Calculated properties

DFT-r2SCAN predicts that Ti2ReHg (P4/mmm) has a plasma energy ħω_p of 3.95 eV, a Fermi velocity v_F (rms) of 3.84 ×10⁵ m/s, a figure of merit ρ_0λ of 12.4 ×10⁻¹⁶ Ω m², a minimum plasma frequency of 3.86 eV, a largest intraband plasma frequency of 3.99 eV and a figure of merit ρλ along the optimal transport axis of 11.9 ×10⁻¹⁶ Ω m².